compound  symmetry  case  method  remark  result
FeZrBr6  C2/m  S substituting for Br (site 2 of 2), 1 in 24  optB88-vdW+U  -  net spin moment of the cell 0.999 μB
RbLiCl2  P4/nmm  neutral Rb vacancy, 32-atom cell  r2SCAN meta-GGA  doubtful: the moment doesn't fit the electron count, so bands are partly filled on this k-mesh  net spin moment of the cell 0.569 μB; largest spin moment on one atom 0.048 μB
Sr3Ga3Si2SbO14  P321  substitutional Pb on the Ga site, 1 in 6  TASK  -  net spin moment of the cell 1.003 μB; largest spin moment on one atom 0.271 μB
delafossite CuGaO2  R-3m  substitutional Pd on the Cu site, 7.69% Pd  GGA-PBEsol  -  net spin moment of the cell 0.932 μB; largest spin moment on one atom 0.253 μB
HgSe  P42/mnm  substitutional Cu on the Hg site, 1 in 16  r2SCAN+D4  doubtful  net spin moment of the cell 0.500 μB; largest spin moment on one atom 0.140 μB
La3SO3  R-3  neutral Cu interstitial, 28-atom cell  r2SCAN meta-GGA  -  net spin moment of the cell 1 μB; largest spin moment on one atom 0.208 μB
YCuSe2  P3m1  neutral H interstitial, 36-atom cell  r2SCAN meta-GGA  -  net spin moment of the cell 1 μB; largest spin moment on one atom 0.221 μB
FeGa3  P42/mnm  Pt substituting for Ga (3-fold site), 8.33% Pt  r2SCAN meta-GGA  -  net spin moment of the cell 4.999 μB; largest spin moment on one atom 1.582 μB
Cd5ZnSe5Te  Pmm2  substitutional Au on the Cd site (site 5 of 5), 1 in 10  GGA-PBEsol  doubtful  net spin moment of the cell 0.392 μB; largest spin moment on one atom 0.093 μB
IrCoGa2  P4/mmm  substitutional Rh on the Co site, 1 in 8  r2SCAN meta-GGA  doubtful  net spin moment of the cell 4.894 μB
Li10N3Br  P-6m2  neutral vacant Li site (12-fold site), 28-atom cell  GGA-PBEsol  -  net spin moment of the cell 1 μB; largest spin moment on one atom 0.355 μB
AuAlClBr3  -  substitutional Se on the Br site (site 2 of 3) in a sheet, 1 in 18  GGA-PBEsol  -  net spin moment of the cell 1 μB; largest spin moment on one atom 0.356 μB
α-SrSiO3  C2/c  substitutional Ni on the Si site (site 2 of 2), 1 in 6  PBEsol+U  -  net spin moment of the cell 4 μB; largest spin moment on one atom 2.096 μB
LiAgCl2  P-4m2  substitutional Te on the Cl site, 1 in 16  r2SCAN meta-GGA  -  net spin moment of the cell 1 μB; largest spin moment on one atom 0.388 μB
Ba2ZnO2Cl2  C2/m  neutral vacant Zn site, 28-atom cell  EV93  -  net spin moment of the cell 1.982 μB; largest spin moment on one atom 0.697 μB
shcherbinaite (V2O5)  -  substitutional Mg on the vanadium site, 12.5% Mg  r2SCAN meta-GGA  doubtful: the cell's symmetry or starting geometry may have kept it from a lower structure  net spin moment of the cell 3 μB; largest spin moment on one atom 1.767 μB